| Compound | Space group | Case | Functional | Remark | Result |
|---|---|---|---|---|---|
| amorphous InGaZnO4 | - | Zn atom (neighbours O at 1.94, 1.96 and 2.08 Å; H at 1.58 Å; nearest metal Zn at 3.02 Å; 1.58 Å from the defect) at interstitial H (charge -1; as H on metal; nearest metals Zn at 1.6 Å, Zn at 1.7 Å, Zn at 3.0 Å, Ga at 3.1 Å and Zn at 3.2 Å) | DFT (r2SCAN) | not checked against measurements; a learned potential made the glass; usually not the lowest form at this charge; without the cell's charged background, about 0.2 eV higher per unit of positive charge; with the core hole its sign may differ | initial-state ΔBE(Zn 1s) vs. the Zn mean in the defect-free film 0.17 eV; initial-state Zn 1s core-level binding energy shift relative to the same atom in the defect-free structure -0.64 eV |
| (2×1) Si(100) with Cl on every dimer atom, one each | - | etch step (*Ge)2(*GeCl)SiCl + Cl(g) → (*Ge)2SiCl2 + *GeCl• (Cl• breaking the Si-Ge dimer bond, from the Si side; Ge in place of three of the site's Si neighbours), 1.18 nm² cell | r2SCAN+rVV10 | this method missed its lab check on barriers; its electronic state is in doubt; other bonds change too; semilocal DFT tends to lower or remove radicals' barriers; the etchant has already bound at the start; the saddle may be that of another motion; without the halogen atom's spin-orbit coupling | energy of the TS referenced to the separated reactants -1.06 eV |
| H-adsorbed Cu(111) (θ = 1.5 H/nm², initially adsorbate-free surface) | - | 0.66 nm² cell | r2SCAN+rVV10 | - | mean net atomic charge (Bader) before modification, surface Cu that gains 1 added H neighbors -0.03 e; mean atoms-in-molecules (AIM) Bader charge after the modification for surface Cu having 1 added H in its coordination shell 0.09 e; average backbond length to Cu before the modification for surface Cu bound to 1 of the added H (intact backbonds only) 2.513 Å; final mean length of surviving Cu–Cu back bonds at surface Cu coordinated by 1 added H 2.527 Å |
| hydroxylated α-Al2O3(0001) surface with 15.3 bridging OH groups per nm² | - | C atom (in C2H6In; bonded to 3 H and In; one of 2 alike) of the adsorbed product of the step O-H* + InMe3 → O-InMe2* + CH4, coverage 0.73 per nm² | PBEsol ΔSCF on r2SCAN+rVV10 geometries | its lab check passed, but had no case like this; the product may have lower forms | C 1s XPS peak position on a binding-energy scale zeroed at the adsorbate-free surface's vacuum level and calibrated with one measured line 288.28 eV |
| CoSi2 | Fm-3m | free-standing 1.88 nm thick (110) film, 10 atomic layers, 300 K, current along [1-10], by projection on atomic spheres | DFT (r2SCAN) | - | fraction of the ballistic conductance carried by layer 1 from the top (Co/Si) 13.0 %; fraction of the ballistic conductance carried by layer 2 from the top (Co/Si) 8.7 %; fraction of the ballistic conductance carried by layer 3 from the top (Co/Si) 8.9 %; fraction of the ballistic conductance carried by layer 4 from the top (Co/Si) 9.7 %; fraction of the ballistic conductance carried by layer 5 from the top (Co/Si) 9.7 % |
| α-cristobalite SiO2(101) with a single-silanol density of 4.9 nm⁻² | - | band of the bend of CH bonded to two C and Ru (mixed with the C-C stretch of CH bonded to two C and Ru; umbrella of CH3 bonded to C; the highest in wavenumber of 5 such; 2 modes per cell) at the reacting site after the step O-H* + Ru(EtCp)(dmpd) → O-Ru(EtCp)* + Hdmpd (dmpd = 2,4-dimethylpentadienyl), 1.6 nm² cell | DFT (PBEsol) | not checked against measurements; the product may have lower forms; rough, from few k-points | IR intensity per cell summed over both in-plane directions 2.7 km/mol |
| heavily As-doped 4H-SiC (P6_3mc) with 2.08% substitution on the Si sublattice (1.0×10²¹ cm⁻³) | - | periodic array of neutral dopants, site beside 4 C (quasi-cubic), at the undoped r2SCAN lattice, site symmetry 3m, no spin-orbit coupling | LAK on r2SCAN geometries | not checked against measurements; another form is close in energy, and other methods may prefer it | Ω_cell × rms electron–dopant matrix element M_kk′ for k and k′ 1.18 Å⁻¹ apart at 0.00 eV from the band edge 20 eV Å³ |
| Ru(0001) surface with a 1/4 ML p(2×2) oxygen adlayer in hcp hollow sites | - | Hf atom (bonded to 4 I, and to O and 2 Ru of the surface) of intact adsorbed HfI4, coverage 0.99 per nm² | RPBE ΔSCF on r2SCAN+rVV10 geometries | not checked against measurements; partly dissociated, with a bond stretched by over 18%; a bond of the surface opens; less sure for a transition metal in a compound | work-function-corrected Hf 4f7/2 binding energy shift vs. Hf with 4 bonded I neighbours in HfI4 vapour (Φ of the adsorbate-free surface added) -2.48 eV |
| isolated neutral Ne–Tl diatomic system | - | lowest electronic state found, classical scattering by the repulsive part of the potential, by centre-of-mass energy | scalar-relativistic Hartree-Fock | not checked against measurements | diffusion cross section at 100 eV 3.78 Å²; diffusion cross section at 300 eV 2.26 Å²; diffusion cross section at 1000 eV 1.15 Å²; diffusion cross section at 3000 eV 0.566 Å² |
| NaCl-type Al0.75Sc0.25N with Lu substituting 12.5% of the cations | - | stress-free, one quasi-random Al30Sc12Lu6N48 cell | r2SCAN+rVV10 | - | effective CN of N 5.7; mean bond length at N sites 2.116 Å |
| C | Fd-3m | Ni_C defect, net spin 1 μB at charge +1 and 2 μB at charge 0 | DD-r2SCAN | the spin is unsure; such barriers missed their lab check, and real ones can be far lower | hole capture barrier from Marcus theory (initial charge state 0) 1.90 eV |
| atomic Cl adsorbed on bare WC(0001), ending in W | - | coverage 1.14 per nm² | r2SCAN+rVV10 | - | slab deformation energy 0.13 eV; interaction energy of the deformed adsorbate and surface -4.94 eV; ΔE_c,nl on adsorption (nonlocal dispersion term) -0.21 eV; change in zero-point vibrational energy on adsorption 0.04 eV; highest harmonic wavenumber of the adsorbate 301 1/cm |
| oxygen vacancy (V_O) in amorphous indium zinc oxide with In:Zn = 1:5 | - | 150-atom sample no. 6 | HSE06 (relaxed in HSE06) + transition-state theory with r2SCAN prefactors | a learned potential made the glass; not checked against measurements | diffusion activation energy of the defect (charge state +2, 100–400 °C) 1.06 eV; log10 of the frequency factor D_0 for diffusion in cm²/s, charge +2, 100–400 °C -2.1 |
| beta-Ga2O3 | C2/m | Br on O's site, in its lowest form at each charge | hybrid DFT (HSE06) | not checked against measurements | relaxation volume in charge state +1 with the Fermi level at the valence band maximum 13.3 Å^3; relaxation volume for q = +1, E_F at the CBM 20.8 Å^3; dE_f/dε_∥ ((001) biaxial strain, tension positive, charge state +1, E_F = E_VBM) -146 meV/%; strain sensitivity of the charged-state formation energy at the VBM, q = +1, uniaxial tensile stress along [100], signed per unit tensile strain -20 meV/% |
| amorphous 1:3:2 indium-gallium-zinc oxide | - | Ga atom (neighbours O at 1.79, 1.79 and 1.83 Å; nearest metal In at 2.90 Å; 2.42 Å from the defect) at an O vacancy (charge +1; the missing O was bonded to 2 Ga and 1 Zn; nearest metals Zn at 2.0 Å, Ga at 2.3 Å, Ga at 2.4 Å, Ga at 3.0 Å and In at 3.4 Å) | DFT (r2SCAN) | not checked against measurements; a learned potential made the glass; this method's Ga and In couplings were 30 to 70% too small in two measured radicals; the isotropic part lacks core polarization; this form is never the stable one in HSE06 | isotropic hyperfine parameter for ⁶⁹Ga 774 MHz; smallest-magnitude principal value of the ⁶⁹Ga hyperfine tensor 725 MHz; principal ⁶⁹Ga HFCC (middle in magnitude) 731 MHz; ⁶⁹Ga hyperfine principal value (largest in magnitude) 865 MHz |
| bixbyite In2O3 | Ia-3 | interstitial N, charge +2, C1 symmetry | RPBE at r2SCAN's lattice | - | mean N–O distance (defect N to 2 O neighbours) 1.359 Å |
| the reaction SiF2N(CH3)2* → N(CH3)2* + SiF2* on Co/Si-terminated CoSi(100) | - | - | r2SCAN+rVV10//rev-vdW-DF2 | not checked against measurements; the slab's lower magnetic state isn't used | Δ_rE for separately adsorbed species 0.71 eV |
| the gas-phase reaction WO → W + O | - | - | ωB97M(2)//PBE0-D3(BJ) | not checked against measurements; spin-orbit coupling is treated only roughly; a ground state's spin is unsure | ΔH_diss(298 K) of the bond 725.5 kJ/mol |
| gas-phase dissociative ionization e⁻ + MgCp → Mg + Cp⁺ + 2 e⁻ | - | - | CCSD(T)//ωB97X-D3(BJ) | not checked against measurements | thermochemical reaction threshold ΔE(0 K) 10.38 eV |
| (11-20) slab in vacuum with 10 cation layers cleaved from bulk wurtzite ZnO (space group P6_3mc) | - | with 1 × (3 O replaced by 2 N) on each face per 29 Å² cell | r2SCAN+rVV10 | not checked against measurements | average bond length in cation layer 1 from the surface (averaged over both surfaces) 1.796 Å; average bond length in cation layer 2 from the surface (averaged over both surfaces) 1.933 Å; average bond length in cation layer 3 from the surface (averaged over both surfaces) 1.985 Å; average bond length in cation layer 4 from the surface (averaged over both surfaces) 1.971 Å; average bond length in cation layer 5 from the surface (averaged over both surfaces) 1.969 Å |
| gaseous MgI | - | name: magnesium monoiodide | ωB97X-D3(BJ) | - | zero-point vibrational energy 0.021 eV; harmonic vibrational frequency 343 1/cm |
| HfO2:Ti (Pca2₁, Ti on 25% of cation sites) | - | stress-free, one quasi-random Hf24Ti8O64 cell, uniform polarization reversal with oxygen crossing the cation planes, through Pbcm | r2SCAN+rVV10 | not checked against measurements | ΔE_sw (switching barrier) 119.2 meV per formula unit; ΔE between final and initial polarization states, E_final − E_initial, with dopants kept on their original sites -2.2 meV per formula unit; ½ΔP on switching, c-axis component 71.3 μC/cm² |
| CH3CH2CH2CH3 adsorbate on Ir(111) | - | - | r2SCAN+rVV10//rev-vdW-DF2 | the same calculation in rev-vdW-DF2 missed its lab check | E_ads (negative if bound) -0.70 eV; E_form using CH4 gas and H2 gas as references 1.51 eV |
| gas-phase dissociation Bi(OMe) → Bi + OCH3 | - | - | CCSD(T)//ωB97X-D3(BJ) | not checked against measurements | bond dissociation energy (BDE) at 0 K 2.14 eV |